Computed values

Formula & Symmetry & Method & Temperature coefficient of the phonon-limited resistivity at 300 K [% per K] \\
\hline
tetragonal Zr2SiAsPo2 & P-4m2 & GGA-PBEsol & 0.38 \\
hexagonal La2Cu2Cl & P-6m2 & GGA-PBEsol & 0.34 \\